[r2SCAN-D4/SMD//B3LYP-D4 with no outer waters] aqueous conversion of [V(C3H2O4)(H2O)4]⁺ (octahedral, triplet, ligand bound by 2 carboxyl O) to [V(C3H3O4)(OH)(H2O)4]⁺ (octahedral, triplet, ligand bound by 1 carboxyl O, protonated at carboxyl O), balanced by liquid water; ligand, in any protonation state: malonate (remark: not checked against measurements): ΔG°(25 °C) = 7.9 kJ/mol
[HISS] interstitial H near the interfaces of ZrO2 over SiO2 on Si(001), 0.4 Å into a-ZrO2 from interface 2 (first SiO2-ZrO2 interface), bonded to 1 O for q = +1, to 2 Zr for q = -1 (remark: one site in one model; one charge is only metastable; the H stays a proton, with its electrons on the stack's own atoms; its depth differs with its charge; the same calculation in HSE06 missed its lab check): 0/-1 CTL with respect to the VBM of Si = -0.26 eV
[HSE06 on r2SCAN geometries] non-crystalline In-Zn oxide of metal composition In:Zn = 5:1, O atom (bonded to 4 In; to 3 In without the defect; 3.33 Å from the defect) at an O vacancy holding two H (charge +2; as one H on metal and a hydroxyl; the missing O was bonded to 2 In and 1 Zn; nearest metals Zn at 1.9 Å, In at 2.3 Å, In at 2.5 Å, Zn at 2.7 Å and In at 3.4 Å) (remark: such values missed their lab check; a learned potential made the glass): nuclear quadrupole coupling constant C_Q of ¹⁷O = -2.39 MHz
[harmonic transition-state theory on RPBE//rev-vdW-DF2] the reaction SiHF* → SiH* + F* on Co/Si-terminated CoSi2(110): log10 of the rate constant of the forward reaction in s⁻¹ at 200 °C = 5.2, log10 of the rate constant of the forward reaction in s⁻¹ at 300 °C = 6.4, log10 of the rate constant of the forward reaction in s⁻¹ at 400 °C = 7.3, log10 of the site-normalized backward rate constant in s⁻¹ at unit coverages, 300 °C = 4.3
[PBEsol on HSE06 geometries] wurtzite zinc monoxide (P6_3mc), K-for-Zn substitution, charge 0, spin 1/2, about Cs symmetry, nucleus: O with 4 Zn at 1.93 to 1.99 Å, 2.85 Å from the atom with the most spin, mean of 2 alike (remark: another electronic state than HSE06's): ¹⁷O isotropic hyperfine coupling constant = -0.93 MHz, ¹⁷O dipolar hyperfine coupling T (A∥ = a_iso + 2T) = -6.76 MHz, oxygen-17 quadrupole coupling constant (QCC) = -0.64 MHz, Voronoi atomic spin population ρ = 0.040 electrons
[harmonic transition-state theory on RPBE//rev-vdW-DF2] Cl loss from MoCl5* to give MoCl4* and Cl* on the Si-terminated (110) facet of Mo3Si already carrying 17.7 Mo adatoms per nm², simulation cell of 1.35 nm² in the surface plane (remark: an adsorbed state may be short-lived; it may split as it lands; may be too fast, as any rise to the separated fragments isn't counted; a reactant or product has no intact minimum; further bonds break past the saddle): log10 of the rate constant of the forward reaction in s⁻¹ at 200 °C = 12.3, log10 of the rate constant of the forward reaction in s⁻¹ at 300 °C = 12.4, log10 of the rate constant of the forward reaction in s⁻¹ at 400 °C = 12.5
[optB88-vdW//rev-vdW-DF2] loss of one H atom from adsorbed CHCHCHCHCH to the Al/Ru-terminated RuAl(110) surface, leaving CHCHCHCHC* and H* (remark: not checked against measurements): reaction energy relative to isolated adsorbed species, without coadsorbate interactions = -0.59 eV
[r2SCAN+rVV10] amorphous InGaZnO4 surface carrying 6.9 × 10¹⁴ OH/cm², band of the bend of OH bonded to Ga and In (one mode per cell) at the reacting site before the step O-Si(SiCl3)Cl2* + H2O → O-Si(SiCl3)Cl(OH)* + HCl (earlier: Si2Cl6 binds at O-H and loses Cl as HCl; SiCl3 = trichlorosilyl), lateral cell size 1.2 nm² (remark: not checked against measurements; one small patch, and a learned potential made the glass): absolute IR intensity A per cell (E-field perpendicular to the surface) = 1.3 km/mol